Calculated properties

ordered W<sub>0.5</sub>Mo<sub>0.5</sub>O<sub>3</sub>, isolated sheet, +2.4% uniaxial strain along a shortest lattice vector / HSE06@PBE / computed band gap 2.6 eV
C2 Nb1 Si1 in P3m1, +1.6% biaxial strain in the (0001) plane / GGA-PBE / V/N 13 Å³/atom
FePd3PtNi3 in P-4m2, on the lattice of FeCo3PtNi3 / GGA-PBE / electronic DOS in a window of about ±0.2 eV centered on the Fermi energy 0.991 states/eV per atom / spin polarisation in the vicinity of the Fermi level -41.58 % / maximum local spin moment 2.856 μ_B
In1 Li1 O1 in P4/mmm / revPBE+D3(BJ) / electronic DOS in a window of about ±0.4 eV centered on the Fermi energy 0.155 states/eV per atom
SbB7N8 in Cm, on the lattice of AlB7N8 / WC / electronic DOS in a window of about ±0.4 eV centered on the Fermi energy 0.059 states/eV per atom
Mo7 Ta1 in C2/m / LDA / V/N 15 Å³/atom
hcp In / GGA-PBE / theoretical density 6.870 g/cm3 / mean nearest-neighbor separation 3.367 Å / a-axis lattice constant 3.367 Å / c-axis length 5.653 Å / average In-site bond length (12 nearest neighbors) 3.399 Å [experimental value: In (face-centred tetragonal, I4/mmm): density 7.31 g/cm³ (293 K)]
NaCl-type MgSe / PBE+D3(BJ) / computed minimum direct band gap 2.692 eV [experimental value: MgSe (zinc blende, F-43m): band gap 4.05 eV (300 K)]
ordered Ta<sub>0.375</sub>Nb<sub>0.625</sub>N in P3m1 / PET-OMat-S (machine-learned potential) / Voigt–Reuss–Hill shear modulus 215.3 GPa / polycrystalline Young's modulus (Hill) 529.8 GPa / elastic stiffness coefficient c<sub>11</sub> 603.2 GPa / elastic stiffness coefficient c<sub>12</sub> 188.1 GPa / elastic stiffness coefficient c<sub>13</sub> 152.4 GPa / elastic stiffness coefficient c<sub>33</sub> 762.8 GPa
Mo1 Ru1 in P-6m2, +2.4% biaxial strain in the (0001) plane / PET-OMAD-S (machine-learned potential) / V/N 15 Å³/atom
As1 Nb3 P2 in Cm, Cm order with 50% unlike pairs / PET-OMAD-S (machine-learned potential) / Voigt–Reuss–Hill shear modulus 88.10 GPa / polycrystalline Young's modulus (Hill) 225.3 GPa
B2 PdMn in Pm-3m / revPBE (remark: not the ground state) / computed band gap 0.0 eV [experimental value: PdMn (P4/mmm): band gap 0 eV (metallic, no gap)]
AlB5N5P in P3m1, at 8 GPa / r²SCAN+D3(BJ) / V/N 9 Å³/atom
Mo1 O6 Te1, isolated sheet / HSE06 / computed band gap 0.0 eV
Ca1 Hf2 O6 Pb1 in P4/mmm / GGA-PBEsol / electron effective mass 0.62 mₑ
LiY3Pd2Cd2 in R-3m / SevenNet-0 (machine-learned potential) / enthalpy of formation -0.4 eV/atom
Hf1 Si4 W2 Zr1 in Pm / GGA-PBEsol / electronic DOS in a window of about ±0.4 eV centered on the Fermi energy 0.497 states/eV per atom
SiIn in I-4m2 / rSCAN / electronic DOS in a window of about ±0.2 eV centered on the Fermi energy 0.453 states/eV per atom / ⟨v<sub>F</sub>⟩ 10.49 10⁵ m/s
B2NP in P3m1 / GGA-PBE / computed band gap 0.4 eV
Al1 Ga2 N3 in Cm / AM05 / hole effective mass (harmonic mean over directions) 0.506 mₑ
O3 Sn1 Ti1 in Amm2, at 2.5 GPa / PET-OMAD-S (machine-learned potential) / V/N 12 Å³/atom
Bi5 Sb1 Se2 Te7 in P3m1 / r²SCAN+D3(BJ) / V/N 33 Å³/atom
Mo1 Se2, isolated sheet / r²SCAN+rVV10 / mean 2D Young's modulus 113.2 N/m
Bi1 Mn6 Sn1 in P-6m2, -2% biaxial strain in the (11-20) plane / PET-OMat-S (machine-learned potential) / V/N 13 Å³/atom
bcc Fe / GGA-PBEsol / K<sub>0</sub> 223 GPa [experimental value: bulk modulus 170 GPa (isothermal)]
HfMoN2 in P3m1, on the lattice of TiMoN2 / GGA-PBE / electronic DOS in a window of about ±0.2 eV centered on the Fermi energy 0.357 states/eV per atom / ⟨v<sub>F</sub>⟩ 2.483 10⁵ m/s
C7 Si6 Sn1 in R3m, +2% biaxial strain in the (0001) plane / GGA-PBEsol / hole effective mass (harmonic mean over directions) 0.626 mₑ / strain energy 13.85 meV per atom / half-trace of the in-plane stress tensor (compression negative) 9.701 GPa
Al1 N1, -1.6% uniaxial strain along [0001] / HSE06 / computed minimum direct band gap 5.339 eV [experimental value: unstrained Al1 N1 (P63mc): band gap 6.28 eV]
HfFe6Ge6-type LuMn<sub>6</sub>Sn<sub>6</sub>, +2% biaxial strain in the (0001) plane, other dimensions held / MACE-MPA-0 (machine-learned potential) / strain energy 6.955 meV per atom / half-trace of the in-plane stress tensor (compression negative) 2.882 GPa
Mg6Zn2AlN in P4/mmm / PET-OMat-S (machine-learned potential) / minimum optical phonon frequency ω<sub>min</sub> at the Γ point (imaginary modes negative) -155.3 cm^-1
Ba2 In1 O6 Ta1 in P4/mmm / r²SCAN+rVV10 / enthalpy of formation -3.0 eV/atom
ordered Hf<sub>0.5</sub>Zr<sub>0.5</sub>O<sub>2</sub> in P2<sub>1</sub>/m, -1.6% biaxial strain in the (001) plane / PET-OMat-S+D3(BJ) (machine-learned potential) / V/N 11 Å³/atom